An O atom (bonded to 1 In and 2 Ga; to 2 In and 2 Ga without the defect; 2.25 Å from the defect) at an O vacancy holding one H (charge +1; as H on metal; the missing O was bonded to 1 In and 2 Ga; nearest metals Ga at 1.9 Å, Ga at 2.1 Å, In at 2.3 Å, Zn at 2.8 Å and Zn at 3.1 Å) in InGaZnO4 with an amorphous structure was studied in LAK on r²SCAN geometries (remark: such values missed their lab check; a learned potential made the glass; includes a lasting rearrangement of the glass), where its ¹⁷O quadrupole coupling C_Q (eQV_zz/h) equals 4.85 MHz.